DFT results

Q: What does PBEsol give for SnTiBiLiO₆ (R3, no. 146) (uniaxially strained by +1.5% along [11-20])?
A: The theoretical band-gap energy is 2.2 eV.

Task: estimate the LDA result for GaInAl₂O₆ (R3, no. 146).
Answer: theoretical band-gap energy 2.7 eV